First-principles data

compound, space group, system, method, remark, result
pentatungsten trisilicide, No. 140, "native Si interstitial, (Si-Si)_Si dumbbell interstitial, ~⟨001⟩ orientation", RPBE + dilute-defect thermodynamics, not checked against measurements, "effective formation energy at 300 °C in the stoichiometric crystal 5.21 eV; effective defect formation energy E_f,eff from the local Arrhenius slope of concentration at 300 °C, off-stoichiometric with 0.2 at.% excess Si 4.61 eV; effective defect formation energy E_f,eff from the local Arrhenius slope of concentration at 300 °C, off-stoichiometric with 0.2 at.% excess W 5.43 eV"
zirconium trialuminide, No. 139, "Zr vacancy, Al3Zr-type structure", r2SCAN + dilute-defect thermodynamics, this method missed its lab check on diffusion in compounds, "effective formation energy at 300 °C in the stoichiometric crystal 1.62 eV; effective defect formation energy E_f,eff from the local Arrhenius slope of concentration at 300 °C, off-stoichiometric with 0.2 at.% excess Al 0.04 eV; effective defect formation energy E_f,eff from the local Arrhenius slope of concentration at 300 °C, off-stoichiometric with 0.2 at.% excess Zr 2.85 eV"
CuAl, No. 12, "native Al interstitial, most stable open-site configuration found, dumbbells excluded, monoclinic angle β = 125°", r2SCAN + dilute-defect thermodynamics, not checked against measurements, "effective formation energy at 300 °C in the stoichiometric crystal 1.55 eV; effective defect formation energy E_f,eff from the local Arrhenius slope of concentration at 300 °C, off-stoichiometric with 0.2 at.% excess Al 1.28 eV; effective defect formation energy E_f,eff from the local Arrhenius slope of concentration at 300 °C, off-stoichiometric with 0.2 at.% excess Cu 1.76 eV"
yttrium monosilicide, No. 63, Si vacancy, PBEsol + dilute-defect thermodynamics, the same calculation in r2SCAN missed its lab check on diffusion in compounds, "effective formation energy at 300 °C in the stoichiometric crystal 2.30 eV; effective defect formation energy E_f,eff from the local Arrhenius slope of concentration at 300 °C, off-stoichiometric with 0.2 at.% excess Si 3.56 eV; effective defect formation energy E_f,eff from the local Arrhenius slope of concentration at 300 °C, off-stoichiometric with 0.2 at.% excess Y 0.00 eV"
lanthanum disilicide, No. 141, Si-on-La antisite, RPBE + dilute-defect thermodynamics, not checked against measurements, "effective formation energy at 300 °C in the stoichiometric crystal 1.29 eV; effective defect formation energy E_f,eff from the local Arrhenius slope of concentration at 300 °C, off-stoichiometric with 0.2 at.% excess La 3.45 eV; effective defect formation energy E_f,eff from the local Arrhenius slope of concentration at 300 °C, off-stoichiometric with 0.2 at.% excess Si 0.14 eV"
Os₂Al₃, No. 139, "Os-on-Al antisite, Wyckoff site with 4 equivalent positions per conventional cell, point symmetry 4mm", RPBE + dilute-defect thermodynamics, not checked against measurements; uses lower magnetic states in which it wasn't relaxed, "effective formation energy at 300 °C in the stoichiometric crystal 1.81 eV; effective defect formation energy E_f,eff from the local Arrhenius slope of concentration at 300 °C, off-stoichiometric with 0.2 at.% excess Al 3.09 eV; effective defect formation energy E_f,eff from the local Arrhenius slope of concentration at 300 °C, off-stoichiometric with 0.2 at.% excess Os 0.53 eV"
nickel disilicide, No. 225, "native Ni interstitial, most stable open-site configuration found, dumbbells excluded", PBEsol + dilute-defect thermodynamics, not checked against measurements; which defect holds an off-stoichiometry is unsure, "effective formation energy at 300 °C in the stoichiometric crystal 2.20 eV; effective defect formation energy E_f,eff from the local Arrhenius slope of concentration at 300 °C, off-stoichiometric with 0.2 at.% excess Ni 1.60 eV; effective defect formation energy E_f,eff from the local Arrhenius slope of concentration at 300 °C, off-stoichiometric with 0.2 at.% excess Si 3.03 eV"
rhodium monosilicide, No. 198, Rh vacancy, r2SCAN + dilute-defect thermodynamics, this method missed its lab check on diffusion in compounds, "effective formation energy at 300 °C in the stoichiometric crystal 1.14 eV; effective defect formation energy E_f,eff from the local Arrhenius slope of concentration at 300 °C, off-stoichiometric with 0.2 at.% excess Rh 2.22 eV; effective defect formation energy E_f,eff from the local Arrhenius slope of concentration at 300 °C, off-stoichiometric with 0.2 at.% excess Si 0.00 eV"
scandium monosilicide, No. 63, "native Si interstitial, most stable open-site configuration found, dumbbells excluded", RPBE + dilute-defect thermodynamics, not checked against measurements, "effective formation energy at 300 °C in the stoichiometric crystal 3.04 eV; effective defect formation energy E_f,eff from the local Arrhenius slope of concentration at 300 °C, off-stoichiometric with 0.2 at.% excess Sc 4.98 eV; effective defect formation energy E_f,eff from the local Arrhenius slope of concentration at 300 °C, off-stoichiometric with 0.2 at.% excess Si 1.72 eV"
Zr₄Al₃, No. 191, "antisite–interstitial pair (Zr_Al + Al_i), lowest-energy configuration found", PBEsol + dilute-defect thermodynamics, not checked against measurements, "effective formation energy at 300 °C in the stoichiometric crystal 4.66 eV; effective defect formation energy E_f,eff from the local Arrhenius slope of concentration at 300 °C, off-stoichiometric with 0.2 at.% excess Al 5.27 eV; effective defect formation energy E_f,eff from the local Arrhenius slope of concentration at 300 °C, off-stoichiometric with 0.2 at.% excess Zr 4.06 eV"
Ru2Si, Pnma, Ru on Si's site, PBEsol + dilute-defect thermodynamics, not checked against measurements, "effective formation energy at 300 °C in the stoichiometric crystal 1.04 eV; effective defect formation energy E_f,eff from the local Arrhenius slope of concentration at 300 °C, off-stoichiometric with 0.2 at.% excess Ru 0.00 eV; effective defect formation energy E_f,eff from the local Arrhenius slope of concentration at 300 °C, off-stoichiometric with 0.2 at.% excess Si 2.08 eV"
Al2Ti, Cmmm, "interstitial Ti, in an open site, not as a dumbbell, lowest such form found, with the a axis shorter than b", r2SCAN + dilute-defect thermodynamics, not checked against measurements; uses lower magnetic states in which it wasn't relaxed, "effective formation energy at 300 °C in the stoichiometric crystal 4.30 eV; effective defect formation energy E_f,eff from the local Arrhenius slope of concentration at 300 °C, off-stoichiometric with 0.2 at.% excess Al 5.08 eV; effective defect formation energy E_f,eff from the local Arrhenius slope of concentration at 300 °C, off-stoichiometric with 0.2 at.% excess Ti 3.53 eV"
Zr₃Al, No. 221, "antisite–interstitial pair (Zr_Al + Al_i), lowest-energy configuration found", r2SCAN + dilute-defect thermodynamics, not checked against measurements, "effective formation energy at 300 °C in the stoichiometric crystal 4.19 eV; effective defect formation energy E_f,eff from the local Arrhenius slope of concentration at 300 °C, off-stoichiometric with 0.2 at.% excess Al 4.40 eV; effective defect formation energy E_f,eff from the local Arrhenius slope of concentration at 300 °C, off-stoichiometric with 0.2 at.% excess Zr 3.97 eV"
Ni5Al3, Cmmm, "Al on Ni's site, site of multiplicity 4 and symmetry ..2/m, with the a axis shorter than b", r2SCAN + dilute-defect thermodynamics, not checked against measurements, "effective formation energy at 300 °C in the stoichiometric crystal 1.36 eV; effective defect formation energy E_f,eff from the local Arrhenius slope of concentration at 300 °C, off-stoichiometric with 0.2 at.% excess Al 0.93 eV; effective defect formation energy E_f,eff from the local Arrhenius slope of concentration at 300 °C, off-stoichiometric with 0.2 at.% excess Ni 1.79 eV"
Al₂Sc, No. 227, Sc-on-Al antisite, PBEsol + dilute-defect thermodynamics, not checked against measurements, "effective formation energy at 300 °C in the stoichiometric crystal 1.42 eV; effective defect formation energy E_f,eff from the local Arrhenius slope of concentration at 300 °C, off-stoichiometric with 0.2 at.% excess Al 2.84 eV; effective defect formation energy E_f,eff from the local Arrhenius slope of concentration at 300 °C, off-stoichiometric with 0.2 at.% excess Sc 0.00 eV"
nickel monoaluminide, No. 221, Al vacancy, r2SCAN + dilute-defect thermodynamics, this method missed its lab check on diffusion in compounds, "effective formation energy at 300 °C in the stoichiometric crystal 1.80 eV; effective defect formation energy E_f,eff from the local Arrhenius slope of concentration at 300 °C, off-stoichiometric with 0.2 at.% excess Al 2.48 eV; effective defect formation energy E_f,eff from the local Arrhenius slope of concentration at 300 °C, off-stoichiometric with 0.2 at.% excess Ni 1.45 eV"
dinickel silicide, No. 62, "antisite–interstitial pair (Si_Ni + Ni_i), lowest-energy configuration found", PBEsol + dilute-defect thermodynamics, not checked against measurements, "effective formation energy at 300 °C in the stoichiometric crystal 4.20 eV; effective defect formation energy E_f,eff from the local Arrhenius slope of concentration at 300 °C, off-stoichiometric with 0.2 at.% excess Ni 4.80 eV; effective defect formation energy E_f,eff from the local Arrhenius slope of concentration at 300 °C, off-stoichiometric with 0.2 at.% excess Si 2.60 eV"
Cu₂Al₃, No. 164, Cu vacancy, RPBE + dilute-defect thermodynamics, the same calculation in r2SCAN missed its lab check on diffusion in compounds, "effective formation energy at 300 °C in the stoichiometric crystal 0.17 eV; effective defect formation energy E_f,eff from the local Arrhenius slope of concentration at 300 °C, off-stoichiometric with 0.2 at.% excess Al 0.16 eV; effective defect formation energy E_f,eff from the local Arrhenius slope of concentration at 300 °C, off-stoichiometric with 0.2 at.% excess Cu 0.18 eV"
Al3V, I4/mmm, "interstitial Al, Al-Al dumbbell on Al's site, oriented about ⟨001⟩, D022 structure", RPBE + dilute-defect thermodynamics, not checked against measurements, "effective formation energy at 300 °C in the stoichiometric crystal 4.70 eV; effective defect formation energy E_f,eff from the local Arrhenius slope of concentration at 300 °C, off-stoichiometric with 0.2 at.% excess Al 4.31 eV; effective defect formation energy E_f,eff from the local Arrhenius slope of concentration at 300 °C, off-stoichiometric with 0.2 at.% excess V 4.99 eV"
zirconium disilicide, No. 63, Si-on-Zr antisite, PBEsol + dilute-defect thermodynamics, not checked against measurements, "effective formation energy at 300 °C in the stoichiometric crystal 1.79 eV; effective defect formation energy E_f,eff from the local Arrhenius slope of concentration at 300 °C, off-stoichiometric with 0.2 at.% excess Si -0.02 eV; effective defect formation energy E_f,eff from the local Arrhenius slope of concentration at 300 °C, off-stoichiometric with 0.2 at.% excess Zr 5.56 eV"
hafnium monosilicide, No. 62, "native Si interstitial, most stable open-site configuration found, dumbbells excluded", r2SCAN + dilute-defect thermodynamics, not checked against measurements, "effective formation energy at 300 °C in the stoichiometric crystal 4.86 eV; effective defect formation energy E_f,eff from the local Arrhenius slope of concentration at 300 °C, off-stoichiometric with 0.2 at.% excess Hf 7.12 eV; effective defect formation energy E_f,eff from the local Arrhenius slope of concentration at 300 °C, off-stoichiometric with 0.2 at.% excess Si 3.13 eV"
PtAl, No. 198, Al-on-Pt antisite, PBEsol + dilute-defect thermodynamics, not checked against measurements, "effective formation energy at 300 °C in the stoichiometric crystal 2.29 eV; effective defect formation energy E_f,eff from the local Arrhenius slope of concentration at 300 °C, off-stoichiometric with 0.2 at.% excess Al 0.00 eV; effective defect formation energy E_f,eff from the local Arrhenius slope of concentration at 300 °C, off-stoichiometric with 0.2 at.% excess Pt 3.85 eV"
Al₈Mo₃, No. 12, "Al-on-Mo antisite, site multiplicity 4, site symmetry m, β = 101°", r2SCAN + dilute-defect thermodynamics, not checked against measurements; uses lower magnetic states in which it wasn't relaxed, "effective formation energy at 300 °C in the stoichiometric crystal 2.14 eV; effective defect formation energy E_f,eff from the local Arrhenius slope of concentration at 300 °C, off-stoichiometric with 0.2 at.% excess Al 0.00 eV; effective defect formation energy E_f,eff from the local Arrhenius slope of concentration at 300 °C, off-stoichiometric with 0.2 at.% excess Mo 4.03 eV"
trinickel silicide, No. 221, Ni-on-Si antisite, RPBE + dilute-defect thermodynamics, not checked against measurements; uses lower magnetic states in which it wasn't relaxed, "effective formation energy at 300 °C in the stoichiometric crystal 1.03 eV; effective defect formation energy E_f,eff from the local Arrhenius slope of concentration at 300 °C, off-stoichiometric with 0.2 at.% excess Ni 0.00 eV; effective defect formation energy E_f,eff from the local Arrhenius slope of concentration at 300 °C, off-stoichiometric with 0.2 at.% excess Si 2.06 eV"